DFT results

(111)-oriented fluorite CdF<sub>2</sub> surface, 9.3 Å film
functional: r²SCAN
electron affinity χ: 4.69 eV
expt.: CdF2 (fluorite, Fm-3m): electron affinity = 4 eV (single crystal, photoemission yield)

TiSSe, neutral Se vacancy in a sheet, 36-atom cell
functional: HSE06
remark: doubtful
electron affinity χ: 5.12 eV